According to RPBE//rev-vdW-DF2, the step in which adsorbed Al(C2H5)3 and adsorbed RhCl(CO)2 react to give adsorbed Al(C2H5)3Cl and adsorbed Rh(CO)2 on Al/Rh-terminated RhAl(110) (remark: this method puts whole depositions too far uphill) has a reaction energy (each species adsorbed separately) of -0.51 eV.
According to r2SCAN meta-GGA, InGaZnO4 (R3m) with B on 25% of the In sites (3.1×10²¹ cm⁻³) (crystal with Ga and Zn in separate layers, periodic array of neutral dopants, at the undoped r2SCAN lattice, site symmetry m, no spin-orbit coupling) (remark: not checked against measurements; the host is distorted throughout the cell) has a shift of the valence band edge on doping (aligned at the host's cores) of 0.018 eV, a spectral weight kept by the valence band edge of 84 %, a share of the valence band edge on B of 0.1 %, a shift of the conduction band edge on doping (aligned at the host's cores) of 0.195 eV, a spectral weight kept by the conduction band edge of 89 % and a share of the conduction band edge on B of 1.0 %.
At the transition-state theory on HSE06-D3(BJ)//r2SCAN+rVV10 level, the reaction [C4H10O3P]* + Mo(cht)(CO)3 → [C4H10O3P]Mo(cht)(CO)2* + CO (Mo(cht)(CO)3 = tricarbonyl(cycloheptatriene)molybdenum) at a full inhibitor layer of butylphosphonic acid (bound by BuPO3H2 + OH* → PC4H10O3* + H2O; 5.4 per nm²) on amorphous Al2O3 surface bearing 7.2 OH groups per nm² (1.11 nm² cell, gas at 10 Pa) (remark: not checked against measurements; a higher saddle may lie on the way; from a constrained structure, not a true saddle; one patch of a glass that a learned potential made; the reference layer relaxed to a lower form; the slab has a lower form; with estimated vibrations) shows a log10 of the net rate per site in s⁻¹, ignoring competing reactions (150 °C) of -30.0, a log10 of the net rate per site in s⁻¹, ignoring competing reactions (250 °C) of -24.7 and a log10 of the net rate per site in s⁻¹, ignoring competing reactions (350 °C) of -21.0.
According to HSE06 on r2SCAN geometries, F substituting for O at the I1 intrinsic stacking fault on (0001) in zinc monoxide (ZnO) (P6_3mc) (charge +1) (remark: not checked against measurements) has a segregation energy (on the site nearest the fault plane, negative if bound, from the side of the polar fault on which the guest's energy is lower) of 0.057 eV and a segregation energy (on the lowest site near the fault, negative if bound, from the side of the polar fault on which the guest's energy is lower) of -0.007 eV.
According to HSE06+rVV10 on r2SCAN+rVV10 geometries, isolated Ir atom on substrate-free 1T-PtS2 single layer with a cross-layer S vacancy pair on nearest-neighbour top and bottom sites (where it lands, in a periodic sheet of 46 atoms) has a highest filled level relative to the vacuum (on the atom's side) of -6.23 eV and a lowest empty level relative to the vacuum (on the atom's side) of -4.82 eV.
According to LAK + Boltzmann transport with a constant mean free path, molybdenum tetraphosphide (MoP4) (C2/c) (r2SCAN structure, axes a < c < b) (remark: the same calculation in r2SCAN missed its lab check; its Fermi surface is small, so slight doping could change this greatly; a component's sign depends on the scattering that is assumed) has an ordinary weak-field Hall coefficient at 295 K (negative if electron-like) (averaged over directions) of -116 ×10⁻¹⁰ m³/C.
At the optB88-vdW//r2SCAN+rVV10 level, MoO2Cl2 adsorbed on Si(110), with one H on each top Si atom (1.25 nm² cell) (remark: not checked against measurements) shows a molecular adsorption energy (negative if bound) of -0.45 eV.
At the HISS level, N on O's site in amorphous InGaZnO4 of low density (5.53 g/cm³) (at an O site originally bonded to Zn at 1.96 Å, In at 2.05 Å, In at 2.07 Å) (remark: a learned potential made the glass; not checked against measurements, and a related check on crystals missed; a single hole may be bound too weakly; one site in one model; includes a lasting rearrangement of the glass) shows a transition level below conduction band (+1/0) of 2.10 eV and a transition level above valence band (+1/0) of 1.19 eV.
According to rev-vdW-DF2//r2SCAN+rVV10, the removal of one surface atom as Mo(g) on bare Mo(110) following nitrogen adsorption, 1.2 × 10¹⁴ cm⁻² N added (0.84 nm² cell) (remark: not checked against measurements; an upper bound) has a removal energy (at the easiest site found, with any ligands taken from the surface) of 7.98 eV.
According to ωB97M-V//r2SCAN+rVV10, the reaction Fe* + TiCl4(g) → [1 Ti in Fe's place, with 1 Cl adsorbed]* + FeCl3(g) at a top Fe atom (originally bonded to 5 O) on bare alpha-Fe2O3(01-12) (1.35 nm² cell) (remark: not checked against measurements) has a reaction energy of the conversion of -1.12 eV.
At the PBEsol ΔSCF on r2SCAN+rVV10 geometries level, a surface Ti atom (bonded to 5 N, and to Cl of the adsorbate; 0.1 Å below the adsorbate-free surface's top heavy atom; one of 2 alike) beside reacted SiH2Cl2 (split into ClH2Si (on Ti) and Cl (on Ti)) on bare TiN(100) (coverage 0.86 per nm²) (remark: its lab check passed, but had no case like this; other products may be lower) shows a core-level Ti 2p3/2 binding-energy shift (relative to the substrate's own line) of 0.19 eV.
At the r2SCAN meta-GGA level, pyrite-type PtSb2 (Pa-3) (r2SCAN structure) (remark: its Fermi surface is small, so slight doping could change this greatly; it has a gap, or nearly one, in some functional, so may be no metal) shows a mean Fermi velocity of 3.07 ×10⁵ m/s.
According to HSE06 + Boltzmann transport with a constant mean free path, lanthanum nickel dicarbide (LaNiC2) (Amm2) (r2SCAN structure, axes a < b < c) (remark: the same calculation in r2SCAN missed its lab check; so anisotropic that a polycrystal's value can lie far from the mean) has an apparent carrier density from the size of the mean Hall coefficient at 295 K of 5.86 ×10²² cm⁻³ and a Hall mobility at 295 K per nm of mean free path of 0.582 cm²/(V s).
At the HSE06 hybrid DFT level, a Sb_Ga center in hexagonal gallium mononitride (charge +1, spin 1/2, about C3v symmetry, nucleus: N with 3 Ga at 1.96 Å and 1 Sb at 2.12 Å, with the most spin) shows an isotropic ¹⁴N hyperfine coupling a of 88.7 MHz, an axial ¹⁴N hyperfine coupling b (A∥ = a + 2b) of 10.4 MHz, a quadrupole coupling eQVzz/h of ¹⁴N of 0.75 MHz, a field-gradient asymmetry η of 0.00, a net spin on the atom (in its Voronoi cell) of 0.207 electrons and a net s spin on the atom (in its PAW sphere) of 0.030 electrons.
At the r2SCAN meta-GGA level, vacancy-compensated Ba-doped Hf0.5Zr0.5O2 (monoclinic, P21/c) with 3.12% Ba on cation sites and 1.56% vacancies on O sites (clamped to the polar phase's (111) plane at 0% biaxial strain, in its own lowest orientation, one quasi-random Zr16Hf15BaO63 cell) (remark: not checked against measurements) shows a shortest edge of the pseudocubic cell of 5.117 Å, a middle edge of the pseudocubic cell of 5.216 Å and a longest edge of the pseudocubic cell of 5.415 Å.
At the transition-state theory on r2SCAN+rVV10 level, the reaction O-HfCl3* + HCOOH → O-HfCl2(O2CH)* + HCl (co-reactant's ligand exchange; following O-H* + HfCl4 → O-HfCl3* + HCl; the grafted Hf is bonded to one O and one OH of the surface) on α-cristobalite SiO2(101) with 4.9 single Si-OH groups per nm² (1.63 nm² cell) (remark: this method missed its lab check on barriers; the products lie above the transition state; the saddle may be that of another motion) shows a log10 of the rate constant of crossing the barrier in s⁻¹ (from the adsorbed state, 400 °C) of 6.7.
At the r2SCAN+rVV10 level, nickel-doped HfO2 in the polar Pca2_1 phase, Ni on 3.12% of cation sites with compensating V_O on 1.56% of O sites (stress-free, one quasi-random Hf31NiO63 cell, single domain, axis 1 the long one and 3 along the polarization as counted from fluorite) (remark: not checked against measurements) shows an elastic constant C11 of 387 GPa, an elastic constant C22 of 399 GPa, an elastic constant C33 of 399 GPa, an elastic constant C23 of 132 GPa, an elastic constant C13 of 117 GPa and an elastic constant C12 of 149 GPa.
According to DD-RSH-CAM, an Ag_B center in h-boron nitride (P6_3/mmc) (remark: this charge state isn't settled) has a distance from the Ag atom to its nearest neighbour, N (charge -2) of 2.16 Å and a displacement of the Ag atom from the lattice site (charge -2) of 1.09 Å.
At the HSE06 hybrid DFT level, vacant O site near the boundary between SiO2 and GaN(1-100) (4.3 Å into the amorphous SiO2 from interface 2, at a site bonded to 2 Si) (remark: one site in one model; not converged with the cell's size; this method missed its lab check) shows an effective correlation energy U (charge +1) of -0.97 eV.
At the optB88-vdW//rev-vdW-DF2 level, TiP-type HfP (P63/mmc) (remark: not checked against measurements) shows a harmonic free energy of formation at 200 °C (from solid Hf and black phosphorus) of -1.300 eV/atom, a harmonic free energy of formation at 300 °C (from solid Hf and black phosphorus) of -1.295 eV/atom and a harmonic free energy of formation at 400 °C (from solid Hf and black phosphorus) of -1.289 eV/atom.
At the ωB97M-V/SMD//B3LYP-D4 level, hydrolysis of the Ge–Ge bond in the SiGe cluster model Ge(GeH3)(SiH3)(OH)-GeH3 in aqueous solution (3 further explicit waters, in pure water, direct path with no adduct) (remark: this method missed its lab check; ωB97M-V's barriers for Ge and SiGe are far above those from measured etch rates) shows a gas-phase electronic part of the Gibbs energy barrier at 25 °C of 128.7 kJ/mol, a continuum solvation part of the Gibbs energy barrier at 25 °C of -28.2 kJ/mol, a zero-point part of the Gibbs energy barrier at 25 °C of -0.9 kJ/mol, a thermal enthalpy part of the Gibbs energy barrier at 25 °C of -0.7 kJ/mol and an entropic (-TΔS) part of the Gibbs energy barrier at 25 °C of 46.0 kJ/mol.
At the HISS level, Cl interstitial in amorphous Ga-Zn-O (Ga:Zn = 1:1) (at a site where it rests at charge -1 as a chloride ion, with Cl bonded to Zn at 2.34 Å, Ga at 2.58 Å, Zn at 2.79 Å, Fermi level at the conduction band minimum, against ½Cl2) (remark: a learned potential made the glass; not checked against measurements; one site in one model) shows a formation energy (charge -1) of -1.58 eV.
At the a mean-field microkinetic model on r2SCAN+rVV10//rev-vdW-DF2 (worse than guessing on published processes) level, thermal ALD of TaSi2 on Si-terminated TaSi2(10-12) using Ta(CH3O)5, SiCl4 and H2 in sequence (doses: 10 Pa for 2 s then 100 Pa for 10 s then 100 Pa for 10 s, with 5 s purges) (remark: this model missed its lab check; growth from the precursor alone may be false; the model has no sink for the precursor's carbon, so any that stays limits growth; saturation is unsure, as dense layers rebuild the surface; no growth of TaSi2, with solid TaC favoured; that may be false, as this functional puts deposition too far uphill) shows a net Si growth per cycle (100 °C) of 0.00 atoms/nm² and a net Ta growth per cycle (100 °C) of 0.00 atoms/nm².
According to r2SCAN + Boltzmann transport with a constant mean free path, La1 Ru3 Si2 (P6/mmm) (r2SCAN structure) (remark: not checked against measurements) has a transverse orbital magnetoresistance Δρ/ρ (averaged over three axes, with field times mean free path at 100 T nm) of 0.97 %, a transverse orbital magnetoresistance Δρ/ρ (averaged over three axes, with field times mean free path at 1000 T nm) of 40 %, a longitudinal orbital magnetoresistance Δρ/ρ (averaged over three axes, with field times mean free path at 100 T nm) of 0.20 % and a longitudinal orbital magnetoresistance Δρ/ρ (averaged over three axes, with field times mean free path at 1000 T nm) of 8.0 %.